First-principles data

Rh2Co2Sr3 (Immm) was studied in DFT (r2SCAN), where its cell volume per atom equals 24 Å³/atom.